{"compound": "HfRhGa", "space_group": "Pnma", "method": "DFT-PBEsol", "min. optical phonon freq. at Γ (imag. as negative) [cm-1]": 57.49}
{"compound": "Mg6Pd2AlGa", "space_group": "Pmm2", "system": "-0.5% uniaxial strain along [010]", "method": "DFT-PBEsol", "density of states N(E) averaged over approximately E_F ± 0.2 eV [states/eV per atom]": 0.365, "σ (uniaxial, tension positive) [GPa]": -0.394}
{"compound": "In₂ScAl₂N₅", "space_group": "I4̄m2", "method": "DFT-PBEsol", "directionally averaged hole effective mass (harmonic mean) [m_0]": 0.860}
{"compound": "Ba2TcS4", "space_group": "I4/mmm", "method": "DFT-r2SCAN", "calculated E_gap [eV]": 0.00}